HSE12s run on Cs2Li2CdHgSe4 (space group C222) (remark: doubtful: it includes the strain energy of another functional's geometry) finished: energy of mixing from CsLiHgSe2 and CsLiCdSe2 in the I-4m2 structure = 0.069 meV/atom